| Compound | System | Theory | Remark | FS segregation energy with the solute in its most stable site on either fracture surface, interstitial site in bulk Au as zero (negative = bound) [eV] |
|---|---|---|---|---|
| H at the Σ11 (113)[1-10] symmetric tilt grain boundary in fcc Au | one solute atom per 0.71 nm² | r2SCAN meta-GGA | not checked against measurements | -0.94 |